Computed values

Q: What does DFT-LDA give for Zn3Sn2CuO6 in P4mm?
A: The calculated band gap is 0.00 eV.

Task: estimate the RS-DDH result for Ca2HfTiO6 in I4/m (+2.4% uniaxial strain along [100]).
Answer: calculated band gap 4.73 eV

Task: estimate the HSE06 hybrid DFT result for MgNi2Ga in Fm-3m.
Answer: calculated band gap 0.00 eV

Task: estimate the r2SCAN meta-GGA result for IrNb5 in Cmmm.
Answer: calculated band gap 0.00 eV

Task: estimate the DFT-LDA result for SnAu2Sb2 in R-3m.
Answer: calculated band gap 0.00 eV

Task: estimate the r2SCAN meta-GGA result for Rb3FeO4 in I4/mmm (on the lattice of K3FeO4) (remark: doubtful: two programs disagree under PBEsol).
Answer: calculated band gap 0.34 eV

Task: estimate the HSEsol result for CaLaAuCu in F-43m.
Answer: calculated band gap 0.00 eV

Task: estimate the r2SCAN meta-GGA result for RhPdAs in P4/nmm (+1.6% uniaxial strain along [100]).
Answer: calculated band gap 0.00 eV